Calculated properties

Task: estimate the G0W0@r2SCAN result for B8CaO16Sr3 [P1, no. 1].
Answer: least direct gap by G0W0 from r2SCAN 9.70 eV and excess of the least direct gap over the band gap by G0W0 from r2SCAN 0.00 eV

Task: estimate the G0W0@r2SCAN result for potassium isocyanate [R3m, no. 160] (start: r²SCAN).
Answer: least direct gap by G0W0 from r2SCAN 8.38 eV and excess of the least direct gap over the band gap by G0W0 from r2SCAN 0.25 eV

Q: What does G0W0@r2SCAN give for Be(OH)2 [C2] (start: r²SCAN)?
A: The least direct gap by G0W0 from r2SCAN is 9.06 eV and the excess of the least direct gap over the band gap by G0W0 from r2SCAN is 0.00 eV.

Q: What does G0W0@r2SCAN give for Li2HfN2 [P-3m1] (start: r²SCAN)?
A: The least direct gap by G0W0 from r2SCAN is 4.04 eV and the excess of the least direct gap over the band gap by G0W0 from r2SCAN is 0.88 eV.